DFT results

compound & symmetry & system & theory & E$_{surf}$ [J m-2] \\
\hline
Sn$_5$Se$_6$ (tin selenide) & C2/m, monoclinic & (110) face & r²SCAN+rVV10 & 0.30 \\
intermetallic TiMnSn$_4$ & P6$_2$22, hexagonal & (0001) face & DFT-r2SCAN & 0.74 \\